First-principles data

- LaDyTi$_2$O$_5$S$_2$ (0 1 0) [No. 65]: DFT-r2SCAN E$_{surf}$ 0.30 J m⁻²
- Ba$_4$Sn$_3$SbO$_{12}$ (4 1 1) [No. 229]: DFT-PBEsol E$_{surf}$ 0.97 J m⁻²
- LaScGaN3 [Cc], (100) facet: DFT-r2SCAN E$_{surf}$ 1.10 J m⁻²
- ordered Cd$_{0.5}$Zn$_{0.5}$GeP$_2$ (2 1 1) [No. 82]: DFT-r2SCAN E$_{surf}$ 0.88 J m⁻²
- YZnAl (10$\bar{1}$4) [No. 194]: DFT-r2SCAN E$_{surf}$ 1.19 J m⁻²
- B$_2$O$_3$NH$_3$ (0 1 1) [No. 4]: r2SCAN+rVV10 E$_{surf}$ 0.16 J m⁻²
- Co4Be3Al [Im-3m], (310) surface, no spin: DFT-r2SCAN E$_{surf}$ 2.88 J m⁻²
- thionyl fluoride (1 1 1) [No. 31]: r2SCAN+rVV10 E$_{surf}$ 0.18 J m⁻²
- ordered CdGeAs$_{1.5}$P$_{0.5}$ (2 0 1) [No. 5]: r2SCAN+rVV10 E$_{surf}$ 0.79 J m⁻²
- strontium lanthanum aluminate (0 0 1) [No. 14]: DFT-r2SCAN E$_{surf}$ 1.09 J m⁻²
- LiGeN [R3m], (10-11) surface: r2SCAN+rVV10 (remark: may be polar) E$_{surf}$ 1.06 J m⁻²
- beryllium aluminate (2 1 0) [No. 227]: DFT-r2SCAN E$_{surf}$ 2.06 J m⁻²
- ScSnSbO$_6$ (0 1 0) [No. 65]: DFT-r2SCAN E$_{surf}$ 0.65 J m⁻²
- CsSnH3 [R3m], (12-32) surface: r2SCAN+rVV10 E$_{surf}$ 0.15 J m⁻²
- CsRu(CN)$_3$ (1 1 0) [No. 225]: r2SCAN+rVV10 E$_{surf}$ 1.09 J m⁻²
- AgAuSb$_2$Te$_2$ (1 1 2) [No. 9]: r2SCAN+rVV10 E$_{surf}$ 0.51 J m⁻²
- Ba$_2$Sr$_3$Ge$_2$N$_6$ (0 0 1) [No. 15]: DFT-r2SCAN E$_{surf}$ 0.87 J m⁻²
- Na$_8$Li(CN$_2$)$_3$(N$_3$)$_3$ (01$\bar{1}$2) [No. 160]: DFT-r2SCAN E$_{surf}$ 0.43 J m⁻²
- nitrogen trifluoride (3 1 0) [No. 220]: r2SCAN+rVV10 E$_{surf}$ 0.07 J m⁻²
- ordered Mg$_{0.8}$Cd$_{0.2}$S (0 0 1) [No. 119]: DFT-r2SCAN E$_{surf}$ 0.72 J m⁻²
- BONH$_2$ (0 1 $\bar{1}$) [No. 2]: r2SCAN+rVV10 E$_{surf}$ 0.20 J m⁻²
- Be$_2$B$_3$C$_2$N$_7$ (1 3 0) [No. 1]: r2SCAN+rVV10 E$_{surf}$ 2.61 J m⁻²
- Y$_4$Si$_3$ (1 1 1) [No. 220]: DFT-r2SCAN E$_{surf}$ 1.42 J m⁻²
- Ga$_4$BiSb$_3$ (1 0 2) [No. 121]: DFT-r2SCAN E$_{surf}$ 0.52 J m⁻²